| crystal | space group | system | method | average volume per atom [A^3/atom] |
|---|---|---|---|---|
| Ba2Sb2O7 | Imma, No. 74 | - | r2SCAN | 15 |
| Cu2CaGeTe4 | I-42m, No. 121 | (100)-plane biaxial strain: -0.8% | HSE06 | 30 |
| Sr2PdCu | R3m | - | PBEsol | 31 |
| SrCaZn | P4/nmm | - | r2SCAN | 35 |